Computed values

compound  space group  system  functional  remark  result
RhAl (CsCl prototype), Σ3 (112)[1-10] symmetric tilt grain boundary, Ni on Rh site  -  Γ = 1/0.87 atoms/nm²  GGA-PBEsol  not checked against measurements  segregation energy from a substitutional site in bulk RhAl (negative if bound) (most stable site) -0.38 eV
TiSi(210) slab with one Hf atom substituted at the Si site 0.7 Å below its Si/Ti-terminated surface  -  axes labelled so that b < c < a  RPBE on rescaled rev-vdW-DF2 geometries  the same calculation in rev-vdW-DF2 missed its lab check on pure metals  substitution energy (Hf taken from solid Hf, Si returned to solid Si) 2.82 eV; segregation energy (from the like site 5.0 Å deep, negative if this site is favored) -0.62 eV
ferroelectric o-phase (Pca21) Hf0.5Zr0.5O2 (001) layer between two grounded O-terminated RuO2 (100) contacts  -  8 cation planes thick, ordered alloy, rutile RuO2 strained to fit the film, abrupt single-domain model, polarization counted from cubic fluorite, with 1 O added for each outermost cation at its top interface, polarized toward the top interface  PBEsol with a finer k-mesh on r2SCAN+rVV10 geometries  the same calculation in HSE06 missed its lab check; carriers spilled into the film in r2SCAN+rVV10, so barriers and fields reflect a pinned band edge, not the interface  electron barrier (interface that the polarization points away from) 3.13 eV; electron barrier (interface that the polarization points toward) 4.57 eV; hole barrier (interface that the polarization points away from) 0.97 eV; hole barrier (interface that the polarization points toward) -0.47 eV
amorphous In-Ga-Zn-O (In:Ga:Zn = 2:3:1)  -  O atom (bonded to 1 In and 2 Ga; 2.75 Å from the defect) at an O vacancy holding one H (charge -1; as H on metal; the missing O was bonded to 2 In, 1 Ga and 1 Zn; nearest metals In at 1.7 Å, Zn at 2.2 Å, Ga at 2.3 Å, In at 3.1 Å and Ga at 3.4 Å)  HSE06 on r2SCAN geometries  such values missed their lab check; a learned potential made the glass; it may ionize in a larger cell; metals trap two of the electrons, and in HSE06 such forms are almost never as stable as charge +1  quadrupole coupling C_Q of ¹⁷O 5.37 MHz
diamond cubic Si  Fd-3m  Au on Si's site next to S on Si's site, charge 0, spin 1/2, about Cs symmetry, nucleus: Si with 4 Si at 2.36 to 2.37 Å, 5.91 Å from the atom with the most spin, mean of 2 alike  HSE06 hybrid DFT  the isotropic part lacks core polarization  isotropic ²⁹Si hyperfine coupling a -32.2 MHz; axial ²⁹Si hyperfine coupling b (A∥ = a + 2b) -4.44 MHz
zircon (ZrSiO4)  -  N_O–N_O, charge -1, spin 1/2, about C1 symmetry, nucleus: Zr with 2 N at 2.04 to 2.26 Å and 6 O at 2.17 to 2.38 Å, 2.26 Å from the atom with the most spin  HSE06 hybrid DFT  this charge is never the stable one; the isotropic part is numerically unsure by about 3 MHz; the isotropic part lacks core polarization  isotropic ⁹¹Zr hyperfine coupling a 10.3 MHz
bare monoclinic ZrO2(-111)  -  ordered monolayer of the phosphonic acid C7H9O3P (R-PO(OH)2 → RPO3H* + H*, R = benzyl, H* on a surface anion), 4.51 molecules per nm², 2 per cell  rev-vdW-DF2  this kind of calculation missed its lab check; such changes were mostly too negative; a proton has passed between the heads, so the equation gives their average form  change in work function on coating (the step in the vacuum level, with no band bending) -0.84 eV
oxygen-vacancy–hydrogen complex near the interface of a-Al2O3-capped β-Ga2O3(-201)  -  1.4 angstroms inside the Al2O3 (amorphous) from interface 1  HSE06 hybrid DFT  one site in one model; a lower structure may be missing; the passivant doesn't stay bonded at the defect; its depth differs with its charge; not checked against measurements  binding energy (positive if bound) relative to interstitial H 5.3 Å into the amorphous Al2O3 (Fermi level at the VBM of β-Ga2O3) -0.17 eV; binding energy (positive if bound) relative to interstitial H 5.3 Å into the amorphous Al2O3 (Fermi level at mid-gap of β-Ga2O3) -0.17 eV
an O vacancy near the interface of orthorhombic Hf0.5Zr0.5O2(100) on amorphous Al2O3  -  5.9 Å into the orthorhombic Hf0.5Zr0.5O2 from interface 1, at a site bonded to 1 Hf + 2 Zr  HSE06 hybrid DFT  one site in one model; a metastable level; the defect moves or rebonds away from this site; this method missed its lab check; includes rebonding  vertical level above valence band of orthorhombic Hf0.5Zr0.5O2 (charge +1 to +2) 2.55 eV; mass-weighted displacement ΔQ between the charge states (+2/+1) 13.5 amu^½ Å
Mg-substituted rocksalt SrO (2 Mg_Sr per 16-f.u. cell)  -  unstressed Cm phase, single quasi-random configuration, pseudocubic frame with a ≤ b ≤ c  GGA-PBEsol  not checked against measurements; includes local shifts around the defects  mean polar displacement of Sr along a 0.014 Å; mean polar displacement of Sr along b 0.037 Å; mean polar displacement of Sr along c 0.037 Å
gallium zinc oxide (amorphous, 2 Ga per 1 Zn)  -  O atom (bonded to 2 Ga and 1 Zn at 1.81 to 1.94 Å), pristine structure from quench run 5  r2SCAN meta-GGA  such values missed their lab check; a learned potential made the glass  quadrupole coupling C_Q of ¹⁷O 5.01 MHz; field-gradient asymmetry η 0.75
reaction cyclo[C(CH3)CH2CH2CHCH]* → MeCpH* + H* on Al-terminated D023-ZrAl3(110)  -  MeCpH: 1-methylcyclopentadiene  rev-vdW-DF2  not checked against measurements  reaction energy (each species adsorbed separately) 0.32 eV
cubic In2O3  -  vanadium-for-indium substitution, charge +1, spin 1/2, on the In site with 6 O at a mean 2.19 Å, about C2 symmetry, nucleus: V with 6 O at 1.88 to 2.19 Å, part of the defect and with the most spin  PBEsol on HSE06 geometries  -  net spin on the atom (in its Voronoi cell) 0.838 electrons
HfO2 in the tetragonal P42/nmc structure with Na replacing 6.25% of the cations, charge-balanced by vacancies on 4.69% of the O sites  -  stress-free, Hf30Na2O61 SQS supercell, one configuration  r2SCAN+rVV10  this method missed its lab check; the tetragonal cell is distorted, and is tetragonal only on average  energy relative to the polar Pca21 phase -43.6 meV per formula unit
Zn/Ti co-substituted wurtzite GaN with cation-site fractions of 16.7% Zn and 16.7% Ti  -  biaxially strained (0%) (0001) film, single Ga32Zn8Ti8N48 SQS, coherent polarization reversal through the layered hexagonal phase  DFT-LDA  the same calculation in r2SCAN+rVV10 missed its lab check; real films switch at far lower fields  intrinsic coercive field from the path's steepest slope (forward) 32.2 MV/cm; intrinsic coercive field from the path's steepest slope (backward) 31.9 MV/cm
amorphous In-Ga-Zn-O (In:Ga:Zn = 10:1:1)  -  In atom (bonded to 6 O; to 5 O without the defect; 2.71 Å from the defect) at interstitial H (charge -1; as a hydroxyl; nearest metals In at 2.5 Å, In at 2.6 Å, In at 2.7 Å, In at 2.7 Å and In at 3.0 Å)  r2SCAN meta-GGA  not checked against measurements; a learned potential made the glass; it may ionize in a larger cell; metals trap two of the electrons, and in HSE06 such forms are almost never as stable as charge +1; includes a lasting rearrangement of the glass; without the cell's charged background, about 0.2 eV higher per unit of positive charge; with the core hole its sign may differ  initial-state In 1s binding-energy shift (relative to its element's mean in the defect-free film) -0.58 eV; initial-state In 1s binding-energy shift (relative to the same atom without the defect) -0.25 eV